Computed values

tetragonal P42/nmc ZrO2 with Sr substituting 6.25% of the cation sites and charge-compensating vacancies on 3.12% of the O sites (film constrained in plane to the (111) net of the polar phase, biaxially strained by 0%, own lowest-energy orientation, alloy modeled by one Zr30Sr2O62 SQS) was studied in HSE06 on r²SCAN+rVV10 geometries (remark: not checked against measurements), where its shift of the highest occupied level from its position in the polar Pca2_1 film, using anion alignment equals -0.09 eV and its CBM position referenced to the CBM of the polar Pca21 film, using anion alignment equals 0.53 eV.
tetragonal (P42/nmc) Hf0.5Zr0.5O2 with Gd on 6.25% of the cation sites and compensating vacancies on 1.56% of the O sites (clamped to the polar phase's (001) plane at +2% biaxial strain, in its own lowest orientation, one quasi-random Hf15Zr15Gd2O63 cell) was studied in HSE06 on r²SCAN+rVV10 geometries (remark: not checked against measurements; the tetragonal cell is distorted, and is tetragonal only on average; 4f levels left out), where its shift of the highest occupied level from its position in the polar Pca2_1 film, using anion alignment equals 0.04 eV and its CBM position referenced to the CBM of the polar Pca21 film, using anion alignment equals 0.74 eV.
Within HSE06 on r²SCAN+rVV10 geometries, polar orthorhombic HfO2 (space group 29) with cation-site Y at 6.25% and compensating O vacancies on 1.56% of the O sublattice (film constrained in plane to the (001) net of the polar phase, biaxially strained by -2%, own lowest-energy orientation, alloy modeled by one Hf30Y2O63 SQS) (remark: not checked against measurements) is found to have a shift of the highest occupied level from its position in the polar Pca2_1 film, using anion alignment of -0.08 eV and a CBM position referenced to the CBM of the polar Pca21 film, using anion alignment of -0.03 eV.
Within HSE06 on r²SCAN+rVV10 geometries, Sn-doped tetragonal Hf0.5Zr0.5O2 (P42/nmc) with 6.25% of the cation sites substituted (film constrained in plane to the (001) net of the polar phase, biaxially strained by -2%, own lowest-energy orientation, alloy modeled by one Hf15Zr15Sn2O64 SQS) (remark: not checked against measurements) is found to have a shift of the highest occupied level from its position in the polar Pca2_1 film, using anion alignment of -0.10 eV and a CBM position referenced to the CBM of the polar Pca21 film, using anion alignment of 0.10 eV.
monoclinic HfO2, space group P21/c, doped with lanthanum (6.25% of cation sites) and containing 1.56% compensating oxygen vacancies (film constrained in plane to the (001) net of the polar phase, biaxially strained by -2%, own lowest-energy orientation, alloy modeled by one Hf30La2O63 SQS) was studied in HSE06 on r²SCAN+rVV10 geometries (remark: not checked against measurements), where its shift of the highest occupied level from its position in the polar Pca2_1 film, using anion alignment equals -0.04 eV and its CBM position referenced to the CBM of the polar Pca21 film, using anion alignment equals 0.04 eV.
Within HSE06 on r²SCAN+rVV10 geometries, monoclinic HfO2, space group P21/c, doped with calcium (6.25% of cation sites) and containing 3.12% compensating oxygen vacancies (film constrained in plane to the (001) net of the polar phase, biaxially strained by +2%, own lowest-energy orientation, alloy modeled by one Hf30Ca2O62 SQS) (remark: not checked against measurements) is found to have a shift of the highest occupied level from its position in the polar Pca2_1 film, using anion alignment of 0.07 eV and a CBM position referenced to the CBM of the polar Pca21 film, using anion alignment of 0.08 eV.
Within HSE06 on r²SCAN+rVV10 geometries, antipolar orthorhombic (Pbca) HfO2 with Sr on 6.25% of the cation sites and compensating vacancies on 3.12% of the O sites (clamped to the polar phase's (001) plane at -2% biaxial strain, in its own lowest orientation, one quasi-random Hf30Sr2O62 cell) (remark: not checked against measurements) is found to have a shift of the highest occupied level from its position in the polar Pca2_1 film, using anion alignment of -0.17 eV and a CBM position referenced to the CBM of the polar Pca21 film, using anion alignment of 0.41 eV.
Within HSE06 on r²SCAN+rVV10 geometries, Sn-doped tetragonal HfO2 (P42/nmc) with 6.25% of the cation sites substituted (film constrained in plane to the (111) net of the polar phase, biaxially strained by +2%, own lowest-energy orientation, alloy modeled by one Hf30Sn2O64 SQS) (remark: not checked against measurements; the tetragonal cell is distorted, and is tetragonal only on average) is found to have a shift of the highest occupied level from its position in the polar Pca2_1 film, using anion alignment of -0.05 eV and a CBM position referenced to the CBM of the polar Pca21 film, using anion alignment of 0.35 eV.